DFT (r2SCAN) run on Pd6SnTe2 [I4mm] finished: calculated band gap = 0.00 eV
hybrid DFT (HSE06) run on ScTaS4 [P2/c] finished: calculated band gap = 1.58 eV